DFT results

Q: What does r²SCAN+rVV10 give for a substrate-free Hf$_{0.5}$Zr$_{0.5}$O$_2$ film 8 cation layers thick, cut parallel to the (110) plane of the monoclinic P21/c crystal (Hf and Zr in alternate planes, at +3% biaxial strain, bare) (remark: the same calculation in HSE06 missed its lab check; the k-mesh can miss a band edge)?
A: The ionisation energy I from bulk E$_v$ (mean of top and bottom faces) is 6.11 eV.

Task: estimate the HSE06 on r²SCAN+rVV10 geometries result for a free-standing (001) film of 6 cation layers cut from tetragonal (P42/nmc) HfO2 (indexed on a 3.6 × 3.6 × 5.2 Å cell, at +1.5% biaxial strain, bare) (remark: not checked against measurements; it may have no barrier to the lower form; only metastable; the k-mesh can miss a band edge).
Answer: ionization energy averaged over both surfaces 8.27 eV, EA (average of both surfaces) 2.60 eV and calculated E$_{gap}$ (counting any surface states) 5.67 eV

Task: estimate the HSE06 on r²SCAN+rVV10 geometries result for a free-standing (110) film of 5 cation layers cut from cubic (Fm-3m) ZrO2 (bare, held to its symmetry) (remark: not checked against measurements; keeps its phase only while its symmetry is held; the k-mesh can miss a band edge).
Answer: ionization energy averaged over both surfaces 5.62 eV, EA (average of both surfaces) 1.40 eV and calculated E$_{gap}$ (counting any surface states) 4.22 eV